{"compound": "SnGe₃Si₂N₈", "space_group": "Pm, No. 6", "method": "AM05", "m_e* [m₀]": 0.34}
{"compound": "Mg₂Zn₃S₄Se", "space_group": "R3m, No. 160", "system": "+1.5% isotropic strain within the (0001) plane", "method": "DFT-PBEsol", "m_e* [m₀]": 0.17}
{"compound": "cubic BaZrO₃", "space_group": "Pm3̄m, No. 221", "method": "vdW-DF-cx", "m_e* [m₀]": 0.48}
{"compound": "Cd₂MnTe₃", "space_group": "Cm, No. 8", "system": "uniaxial strain ∥ [010]: +3%", "method": "DFT-PBEsol", "m_e* [m₀]": 0.13}
{"compound": "YNbO₄", "space_group": "Imm2, No. 44", "method": "revPBE", "m_e* [m₀]": 1.16}
{"compound": "LaAsSe₃", "space_group": "P2₁/m, No. 11", "method": "AM05", "m_e* [m₀]": 0.42}
{"compound": "Al₃SbAs₂", "space_group": "P3m1, No. 156", "system": "-3% isotropic strain within the (0001) plane", "method": "GLLB-SC", "m_e* [m₀]": 0.33}
{"compound": "WSe₃", "space_group": "P4/ncc, No. 130", "system": "-2% isotropic strain within the (001) plane", "method": "PBE+D3(BJ)", "m_e* [m₀]": 0.28}
{"compound": "Bi2ScAlO6", "space_group": "P4/mmm", "method": "DFT-PBE", "m_e* [m₀]": 0.17}
{"compound": "CsSrBr3", "space_group": "Pnma", "system": "-2.25% uniaxial strain along [010], other dimensions held", "method": "DFT-PBEsol", "m_e* [m₀]": 0.34}
{"compound": "Rb₂CdSe₂O₆", "space_group": "R3̄m, No. 166", "method": "PW91", "m_e* [m₀]": 0.62}
{"compound": "ZrTi₃O₈", "space_group": "P4̄m2, No. 115", "system": "pressure: 4 GPa", "method": "DFT-PBE", "m_e* [m₀]": 0.67}
{"compound": "La₂SO₆", "space_group": "C2/c, No. 15", "system": "+0.8% isotropic strain within the (010) plane", "method": "DFT-PBE", "m_e* [m₀]": 2.12}
{"compound": "WSSe", "system": "free-standing 2D crystal, +4% uniaxial strain along the shortest lattice vector, other dimensions fixed", "method": "DFT-PBEsol", "m_e* [m₀]": 0.29}
{"compound": "MgCdZn₂O₄", "space_group": "Pm, No. 6", "system": "+0.8% isotropic strain within the (001) plane", "method": "DFT-PBE", "m_e* [m₀]": 0.17}
{"compound": "LaTaO₄", "space_group": "P4̄m2, No. 115", "method": "DFT-r2SCAN", "m_e* [m₀]": 0.87}